Simulation summary

Q: What does r2SCAN meta-GGA give for CoAgCu4 (C2/m) (m/n superlattice, m = 2, n = 2)?
A: The density of states within about 0.4 eV of the Fermi level is 0.423 states/eV per atom, the spin polarisation near the Fermi level is -29.81 % and the largest spin moment on one atom is 1.892 μB.

Task: estimate the DFT (PBEsol) result for YNiCuCd (R3m).
Answer: density of states within about 0.4 eV of the Fermi level 0.607 states/eV per atom

Q: What does r2SCAN meta-GGA give for Ti3V3MoFe (R3) (1 + 1 superlattice)?
A: The density of states within about 0.4 eV of the Fermi level is 1.103 states/eV per atom.

Q: What does DFT (PBEsol) give for WPt2Pd2 (C2/m)?
A: The density of states within about 0.4 eV of the Fermi level is 0.723 states/eV per atom.

Q: What does r2SCAN+rVV10 give for Ni2GaSnAl (P2/m) (m/n superlattice, m = 1, n = 1)?
A: The density of states within about 0.4 eV of the Fermi level is 0.232 states/eV per atom.

Task: estimate the rSCAN result for Ta6AgAu (P4/mmm) (m/n superlattice, m = 1, n = 1).
Answer: density of states within about 0.4 eV of the Fermi level 0.849 states/eV per atom

Task: estimate the DFT (PBEsol) result for IrGe (P6_3/mmc).
Answer: density of states within about 0.4 eV of the Fermi level 0.352 states/eV per atom

Task: estimate the BEEF-vdW result for CoAlGe (Pnma).
Answer: density of states within about 0.4 eV of the Fermi level 0.571 states/eV per atom